{"formula": "Bi3AuPd4Ba2", "sg": "P-4m2, no. 115", "xc": "r2SCAN+rVV10", "formation energy [eV per atom]": -0.6}